[linear response in PBEsol] CuCaSi (P63/mmc, #194): electron-phonon interaction constant λ = 0.46
[linear response in PBEsol] C15 Mg2Th: electron-phonon interaction constant λ = 0.62
[linear response in PBEsol] CuLi2Si (F-43m, #216): electron-phonon interaction constant λ = 0.30
[linear response in PBEsol] Cu2Ti2SiP (Pmc21, #26): electron-phonon interaction constant λ = 0.27